{"formula": "TaSSe", "case": "2D sheet, ε_xx = +3%, other strain components zero, x ∥ shortest lattice vector", "xc": "PBEsol", "density of states N(E) averaged over approximately E_F ± 0.2 eV [states/eV per atom]": 0.814, "energy relative to the unstrained structure [meV atom⁻¹]": 9.060, "in-plane uniaxial stress (+ tensile, − compressive) [N/m]": 3.097}
{"formula": "tetragonal cobalt hafnium silicide Co2HfSi2", "sg": "#139", "case": "[110] axis strained uniaxially by +3%", "xc": "PBEsol", "density of states N(E) averaged over approximately E_F ± 0.2 eV [states/eV per atom]": 0.597, "energy relative to the unstrained structure [meV atom⁻¹]": 10.31, "stress along the uniaxial loading direction (positive for tension) [GPa]": 7.802}
{"formula": "monoclinic Ag-Sn compound Ag2Sn5", "sg": "#12", "case": "with the lattice vectors of Ag2In5", "xc": "HISS+SOC", "remark": "doubtful", "density of states N(E) averaged over approximately E_F ± 0.2 eV [states/eV per atom]": 0.335}
{"formula": "1T-PdSe2", "case": "initial structure: 1T (octahedral)", "xc": "r2SCAN+D3(BJ)", "density of states N(E) averaged over approximately E_F ± 0.2 eV [states/eV per atom]": 0.382, "mean Fermi velocity ⟨v_F⟩ [10⁵ m/s]": 5.447, "energy difference ΔE with respect to the Pnnm phase [meV atom⁻¹]": -38.62}
{"formula": "monoclinic Ag-Pd compound Ag3Pd5", "sg": "#12", "case": "ordering with C2/m symmetry, 46% of pairs unlike", "xc": "LDA", "density of states N(E) averaged over approximately E_F ± 0.2 eV [states/eV per atom]": 0.852, "configurational energy (Imm2 ordering taken as zero) [meV atom⁻¹]": -10.89}
{"formula": "trigonal lithium samarium palladium phosphide LiSmPd2P2", "sg": "#164", "case": "[1-100] axis strained uniaxially by -1.2%", "xc": "BEEF-vdW", "density of states N(E) averaged over approximately E_F ± 0.2 eV [states/eV per atom]": 1.448, "spin polarization around the Fermi energy [%]": 66.27, "maximum site-projected spin moment [μ_B]": 5.366}
{"formula": "tetragonal Rh-Tl-Al compound Rh5TlAl4", "sg": "#123", "case": "+1.2% shear deformation between [100] and [001]", "xc": "HSE03", "density of states N(E) averaged over approximately E_F ± 0.2 eV [states/eV per atom]": 0.224, "energy relative to the unstrained structure [meV atom⁻¹]": 0.318, "shearing stress [GPa]": 0.612}
{"formula": "tetragonal U-Nb compound U2Nb", "sg": "#139", "xc": "r2SCAN", "density of states N(E) averaged over approximately E_F ± 0.2 eV [states/eV per atom]": 2.148, "mean Fermi velocity ⟨v_F⟩ [10⁵ m/s]": 2.219}
{"formula": "orthorhombic Mn-Fe-Pt-Pd compound Mn2Fe3Pt2Pd", "sg": "#25", "xc": "PBEsol", "remark": "not the ground state; doubtful", "density of states N(E) averaged over approximately E_F ± 0.2 eV [states/eV per atom]": 0.904, "spin polarization around the Fermi energy [%]": -36.35}
{"formula": "TaIr2", "sg": "Cmmm", "case": "-1.5% uniaxial strain along [100]", "xc": "PBEsol", "density of states N(E) averaged over approximately E_F ± 0.2 eV [states/eV per atom]": 0.494, "energy relative to the unstrained structure [meV atom⁻¹]": 3.717, "stress along the uniaxial loading direction (positive for tension) [GPa]": -5.053}
{"formula": "orthorhombic Nb-Ni compound NbNi2", "sg": "#71", "case": "+1.2% shear deformation between [001] and [100]", "xc": "PBEsol", "density of states N(E) averaged over approximately E_F ± 0.2 eV [states/eV per atom]": 0.730, "mean Fermi velocity ⟨v_F⟩ [10⁵ m/s]": 3.955, "energy relative to the unstrained structure [meV atom⁻¹]": 0.299, "shearing stress [GPa]": 0.609}
{"formula": "tetragonal hafnium niobium cobalt silicide HfNbCoSi2", "sg": "#119", "xc": "r2SCAN", "density of states N(E) averaged over approximately E_F ± 0.2 eV [states/eV per atom]": 1.058}
{"formula": "tetragonal Nb-Al compound Nb3Al4", "sg": "#139", "xc": "PBEsol", "density of states N(E) averaged over approximately E_F ± 0.2 eV [states/eV per atom]": 0.795}
{"formula": "trigonal Co-Pt-Ni compound Co3Pt2Ni", "sg": "#156", "case": "with the lattice vectors of Ru3Pt2Ni", "xc": "HSE06", "density of states N(E) averaged over approximately E_F ± 0.2 eV [states/eV per atom]": 0.320, "spin polarization around the Fermi energy [%]": -15.64, "maximum site-projected spin moment [μ_B]": 2.302}
{"formula": "monoclinic scandium zirconium tantalum nitride Sc2ZrTaN4", "sg": "#10", "xc": "PBEsol", "density of states N(E) averaged over approximately E_F ± 0.2 eV [states/eV per atom]": 0.276}
{"formula": "Lu2SiSe", "sg": "R-3m", "case": "on the lattice of Sc2SiSe", "xc": "PBEsol", "density of states N(E) averaged over approximately E_F ± 0.2 eV [states/eV per atom]": 0.272, "mean Fermi velocity ⟨v_F⟩ [10⁵ m/s]": 5.123}